a learned potential predicts that Na7O2(PO4) (No. 198) has an energy of the lowest competing structure found in a search relative to this crystal (both relaxed with a machine-learning potential, not DFT) of -18 meV atom⁻¹.
HSE06+D3 gives CdClF (No. 166) a cell volume per atom of 19 Å³ per atom.
DFT-r2SCAN predicts that the (101) surface of Ba3Sr9Bi4I6Br6 (P4/mmm) has a surface energy per unit area of 0.3 J m-2.
DFT-HSE06 gives tetragonal SrTiO3 (I4/mcm) a magnetization M of 0.0 μB per atom.
DFT-HSE06 gives the scandium thorium oxide Sc2Th2O7 (No. 227) a theoretical energy gap of 4.8 eV.
DFT-PBEsol predicts that the scandium zirconium tantalum nitride ScZr6TaN8 (No. 225) has a crystallographic density D_x of 7.98 g/cc, an E_hull (compound itself excluded from the hull) of 47 meV atom⁻¹ and a total DOS at the Fermi energy of 0.33 per eV per atom.
HSEsol predicts that SnGe6Si (No. 121) has a theoretical energy gap of 0.5 eV.
DFT-r2SCAN gives the hafnium titanium nitride Hf2TiN3 (No. 164) a cell volume per atom of 11 Å³ per atom.
DFT-r2SCAN predicts that the (001) facet of Sm-Pd-Ga compound Sm3Pd3Ga8 (No. 71) (remark: on (001), nearest to Ga) has an adsorption energy ΔE_ads of H2 dissociated into neighboring fragments, calculated with r2SCAN of -0.68 eV.
DFT-r2SCAN gives the Y-Zr-Re-Os compound YZrRe2Os2 (No. 12) a magnetization M of 0.0 μB per atom.
r2SCAN+U gives the copper nickel manganese oxide Cu2NiMn3O8 (No. 12) a magnetization M of 0.5 μB per atom. In experiments on CuNi0.5Mn1.5O4 (alloy, spinel), the saturation moment per atom is 0.45 μB (4.2 K).
DFT-r2SCAN gives Zr6CN3 (No. 146) a cell volume per atom of 15 Å³ per atom.